Calculated properties

| Compound | Space group | System | Method | Remark | Result |
|---|---|---|---|---|---|
| 8-cation-layer free-standing (100) slab of NaCl-type MgO (Fm-3m) | - | 2×2 cell, with 1 × (O replaced by 2 F) on each face per 35 Å² cell | r2SCAN+rVV10 | not checked against measurements; the k-mesh can miss a band edge | VBM depth below the mean vacuum level of the two faces 7.03 eV; electron affinity χ (two-surface average) 2.25 eV; theoretical energy band gap (counting any surface states) 4.78 eV |
| CoAl | Pm-3m | free-standing 1.2 nm thick (110) film, 6 atomic layers, with 8.9 F atoms/nm² adsorbed in an ordered layer on the top face | r2SCAN on rescaled PBEsol geometries | not checked against measurements | E_ads per F atom (vs. ½ F2, negative = exothermic, ZPE excluded) -3.92 eV |
| cyclo[C(O)CCHCHCH]* → CHCHCHCCO* on Cu(111) | - | - | harmonic transition-state theory on optB88-vdW//rev-vdW-DF2 | the same calculation in rev-vdW-DF2 missed its lab check on barriers | log10 kf(200 °C) in s⁻¹ -0.7; log10 kf(300 °C) in s⁻¹ 1.9; log10 kf(400 °C) in s⁻¹ 3.7; base-10 logarithm of the reverse reaction rate constant in s⁻¹ at 300 °C 5.4 |
| Ru(CO)5* → Ru(CO)4* + CO* on Al-terminated RuAl(100) | - | - | rev-vdW-DF2 | this method missed its lab check | energy barrier for the surface reaction from the adsorbed initial state 0.28 eV; apparent activation energy relative to the gas-phase reactant -1.90 eV |
| amorphous multicomponent oxide with In, Ga and Zn cations in a mole ratio of 4:2:3 | - | In atom (bonded to 6 O; 3.53 Å from the defect) at interstitial H (charge -1; as a hydroxyl; nearest metals Ga at 2.4 Å, Zn at 2.5 Å, Ga at 2.8 Å, Ga at 2.9 Å and In at 3.0 Å) | DFT-r2SCAN | such values missed their lab check, which had only other elements; a learned potential made the glass; it may ionize in a larger cell; metals trap two of the electrons, and in HSE06 such forms are almost never as stable as charge +1; includes a lasting rearrangement of the glass | indium-115 quadrupolar coupling C_Q -317 MHz; quadrupole asymmetry parameter η 0.27 |
| β-silicon nitride | P63/m | vacant N site, charge 0, spin 1/2, on the N site with 3 Si at a mean 1.73 Å, about Cs symmetry, nucleus: N with 3 Si at 1.72 to 1.75 Å, 4.59 Å from the atom with the most spin | DFT-HSE06 | - | ¹⁴N isotropic hyperfine coupling constant 19.8 MHz; axial part b of the ¹⁴N hyperfine interaction (A∥ = a_iso + 2b) 2.85 MHz; CQ(¹⁴N) -2.24 MHz; η 0.13; local spin population from Voronoi analysis 0.058 electrons; PAW-sphere s spin population of the atom 0.007 electrons |
| gaseous InCl2(NHtBu) | - | - | PBE0-D3(BJ) | - | interatomic distance between the central indium atom and the chlorine atom of the ligand 2.314 Å; interatomic distance between the central indium atom and the nitrogen atom of the ligand 2.002 Å; intrinsic atomic orbital charge on the central In 1.02 e; Bader charge of the central In atom 1.60 e |
| 2H-tungsten disulfide | - | N–vacancy defect pair (N_S–Va_S), 2H polytype, at the measured lattice, charge -1, atom: W with 1 N at 1.99 Å and 4 S at 2.39 to 2.41 Å, 2.0 Å from the defect | HSE06 ΔSCF on r2SCAN geometries | such values missed their lab check, which had only other elements | EB(W 4f) − EB(W 4f, perfect crystal) -0.45 eV |
| initially unpassivated aluminum (111) surface with iodine adsorbed to an areal density of 7.3 atoms/nm² | - | reaction HI(g) → I(surface) + 1/2 H2(g), 0.83 nm² slab cell | RPBE//r2SCAN+rVV10 | r2SCAN+rVV10 missed its lab check; a rebuilt layer, which a real surface needn't reach | mean energy change of the reaction on going from zero to this coverage -0.92 eV |
| ZnO (P63mc) with H on 6.25% of the O sites (2.6×10²¹ cm⁻³) | - | periodic array of neutral dopants, at the undoped r2SCAN lattice, site symmetry 3m, no spin-orbit coupling | DFT-r2SCAN | not checked against measurements; another form is close in energy, and other methods may prefer it; the Fermi level is uncertain | EF relative to the CB edge 1.122 eV |
| W (110), bare | - | reaction HfCl4 → HfCl3* + Cl* at a full inhibitor layer of trimethoxy(propyl)silane (bound by Si(nPr)(OMe)3 → SiC5H13O2* + CH2O* + ½ H2; 2.0 per nm²), in-plane cell area 1.48 nm² | r2SCAN+rVV10 | not checked against measurements; the inhibitors move aside, over an unknown barrier | energy of the adsorbed products relative to the separated reactants -1.40 eV |
| cubic molybdenum (Mo) | Im-3m | free-standing [111] nanowire (d = 0.47 nm), periodic cell containing 3 atoms | RPBE on rescaled r2SCAN geometries | the relaxation wasn't fully converged; functionals differ widely on its moments; another spin state competes | maximum magnetic moment per atomic site 0.00 μ_B |
| gas-phase reaction Rh(EtCp)(CO)2 + H2 → RhH(CO)2 + EtCpH | - | - | PBE0-D3(BJ) | not checked against measurements; the saddle lies below the separated products; oxidative addition wasn't searched | single-step enthalpy barrier at 298 K from separated reactants 136.1 kJ/mol; entropy of activation at 298 K and 1 bar (elementary step, from separated reactants) -112 J/(mol K) |
| gaseous CoCl2(PMe3) | - | name: dichloro(trimethylphosphine)cobalt | ωB97M-V//ωB97X-D3(BJ) | spin-contaminated | r.m.s. radius of the orbital that loses an electron on vertical ionisation 2.2 Å |
| tetragonal (P42/nmc) ZrO2:Ca with Ca at a cation-site fraction of 3.12% and compensating V_O at an O-site fraction of 1.56% | - | polar-phase (111) in-plane lattice, ε∥ = -2%, this phase in its lowest-energy epitaxial orientation, single quasirandom Zr31CaO63 supercell | DFT-r2SCAN | not checked against measurements; the tetragonal cell is distorted, and is tetragonal only on average | smallest pseudocubic lattice constant 5.165 Å; middle pseudocubic lattice parameter 5.169 Å; largest of the three pseudocubic cell lengths 5.276 Å |
| an O vacancy in amorphous In-Ga-Zn oxide (In:Ga:Zn = 1:1:4) | - | 156-atom sample no. 2, Fermi level at the conduction band minimum, against ½O2 | HISS | a learned potential made the glass; not checked against measurements; corrected for the glass's own relaxation | formation energy of the most stable site plus percolation barrier for migration, charge +2 4.45 eV |
| rock salt Al0.67Sc0.33N with Ge on 18.8% of the cation sites and compensating vacancies on 6.25% of the cation sites | - | stress-free, one quasi-random Al20Sc16Ge9N48 cell | DFT (LDA) | the same calculation in HSE06 missed its lab check | theoretical energy band gap (counting any defect levels) 0.93 eV |
| Si–O bond cleavage in Si(OH)F2-OSiH3 (a cluster model of SiO2) by F⁻ in aqueous solution | - | associative pathway, 3 additional explicit waters, etchant concentration 1 mol/L | ωB97M-V/SMD//B3LYP-D4 | this method missed its lab check | relative electronic energy of TS4 (Si–O bond breaking, separated reactants set to zero) -49.0 kJ/mol; ΔE_elec of the product complex vs. separated reactants -82.2 kJ/mol |
| hexagonal ZnO (P63mc) with I substituting for 2.78% of the O atoms (1.2×10²¹ cm⁻³) | - | neutral dopants in a periodic supercell, undoped r2SCAN lattice parameters, without SOC | LAK on r2SCAN geometries | not checked against measurements | ratio of free-electron concentration to dopant concentration 1 |
| InGaZnO4 in the amorphous phase | - | O atom (bonded to 1 In and 2 Ga; 3.17 Å from the defect) at interstitial H (charge +1; as a hydroxyl; nearest metals In at 2.6 Å, In at 2.7 Å, Ga at 3.0 Å, Ga at 3.0 Å and Zn at 3.4 Å) | DFT-r2SCAN | such values missed their lab check; a learned potential made the glass | ¹⁷O quadrupole coupling constant (C_Q) 6.03 MHz; quadrupole asymmetry parameter η 0.38 |
| the aqueous cleavage of the Si-O bond of Si(OSiH3)2(CH3)-OSiH3 (a cluster model of a low-k organosilicate) by H2O2 (keeping its O-O bond) | - | 3 further explicit waters, etchant at 1 mol/L, associative path | LC-ωPBE-D3(BJ)/SMD//B3LYP-D4 | this method missed its lab check | ΔG‡ at 25 °C (maximum rise in G from the reactants or any prior minimum) 112.7 kJ/mol; base-10 logarithm of the per-bond Eyring rate in s⁻¹ at 25 °C and an etchant concentration of 1 mol L⁻¹ -6.9 |
| free-standing α-Ga2O3(01-12) thin film (corundum, R-3c, 6 cation layers) | - | Miller indices referred to a 5.0 × 5.0 × 13.4 Å cell, clean surface | one-shot HSE06 on r2SCAN+rVV10 orbitals and geometries | not checked against measurements | surface energy γ (mean of both faces) 1.40 J/m2; energy relative to the bulk β (C2/m) phase 458.9 meV per cation; energy of the crystal that it was cut from relative to the bulk β (C2/m) phase 72.4 meV per cation |
| bare monoclinic HfO2(001) | - | ordered monolayer of the thiol C12H10S (R-SH → RS* + H*, R = biphenyl-4-yl, H* on a surface anion), 3.79 molecules per nm², 2 per cell | rev-vdW-DF2 | this kind of calculation missed its lab check; such tilts were far too large | average tail tilt angle from the surface normal 40.5 ° |
| pair of neutral Al and Bi atoms in vacuum | - | in the lowest electronic state located | scalar-relativistic r2SCAN | - | energy of the HOMO with the atoms 2 Å apart -5.29 eV; energy of the HOMO with the atoms 2.2 Å apart -5.05 eV; energy of the HOMO with the atoms 2.4 Å apart -4.76 eV |